Calculated properties

Hf₄PdGa in #124, Au-for-Pd substitution (Au_Pd), 1 in 4 by r²SCAN -> substitution energy 0.31 eV